{"compound": "LaZn3In", "space_group": "I4mm", "method": "r2SCAN+rVV10", "net spin moment [Bohr magnetons per atom]": 0.00}
{"compound": "PbSi53", "space_group": "F-43m", "method": "DFT-HSE06", "net spin moment [Bohr magnetons per atom]": 0.00}